First-principles data

[Ge(C6H5O)(OH)5]²⁻ in aqueous solution, octahedral, singlet, ligand bound by 1 phenolic O; ligand, in any protonation state: phenolate
functional: ωB97M-V/SMD//B3LYP-D4 with no outer waters
intrinsic atomic orbital charge on Ge: 1.63 e
intrinsic atomic orbital charge on the phenolate ligand: -0.67 e
mean intrinsic atomic orbital charge per hydroxide ligand: -0.59 e
intrinsic atomic orbital charge on the most positive H: 0.372 e